| formula | symmetry | functional | result |
|---|---|---|---|
| LiRhSn4 | I4/mcm | DFT (r2SCAN) | spin polarisation of the current, negative for the minority spin 0.0 % |
| As2 Cl1 Hg4 I1 | Pmma | r²SCAN+D4 | volume 32 Å³/atom |